DFT results

1. ordered RbCl0.8I0.2 (P4/mmm), at p = 0.5 GPa: SCAN computed minimum vertical band gap 4.512 eV
2. CaZnO2 (P3m1): HSE06@PBE computed minimum vertical band gap 3.320 eV